First-principles data

| formula | symmetry | case | functional | remark | conduction-band effective mass [mₑ] |
|---|---|---|---|---|---|
| HfScNO2 | I2_12_12_1 | +2% (001) biaxial strain | DFT (PBEsol) | - | 0.64 |
| SnLi2O3 | Cmc2_1 | - | mBJ | - | 0.65 |
| Nb2BaO6 | Pmma | -1.6% (010) biaxial strain | DFT (PBEsol) | doubtful: the result may have an error that comes from the set-up or the analysis | 0.59 |
| ZrAu3NaTe4 | P-42m | -3.6% (100) biaxial strain | DFT (PBEsol) | - | 0.35 |
| CsRb2AsO4 | I-42m | - | optB88-vdW | - | 0.42 |
| Zr3Si5C8 | P3m1 | - | DFT (PBEsol) | - | 0.85 |
| B6NP5 | Pmm2 | ε_biax = +3% in the (001) plane, all other strains zero | DFT (PBEsol) | - | 0.43 |
| BiAg2SbO4 | C2 | in the unit cell of K2BiSbO4 | DFT (r2SCAN) | - | 0.67 |